Computed values

When orthorhombic Tl₂WO₆ (P2₁2₁2₁, no. 19) is calculated with HSE06, the volume per atom is 13 A^3/atom. When rhombohedral Rb₄BP₂ (R3̄m, no. 166) is calculated with r2SCAN+rVV10, the volume per atom is 35 A^3/atom. When orthorhombic Bi₃Te (Pmm2, no. 25) is calculated with r2SCAN+rVV10, the volume per atom is 34 A^3/atom. When Ag2GeTeO6 (R3) is calculated with r2SCAN+rVV10, the volume per atom is 13 A^3/atom.